* melt-quenched amorphous InGaZnO4 (quench rate 3 K/ps), O atom (bonded to 2 In and 1 Ga at 1.91 to 2.18 Å), melt-quench model no. 7, without defects: DFT (r2SCAN) (remark: such values missed their lab check; a learned potential made the glass; the sign means little, as η is near 1) ¹⁷O quadrupolar coupling constant C_Q -3.91 MHz, EFG asymmetry parameter η 0.94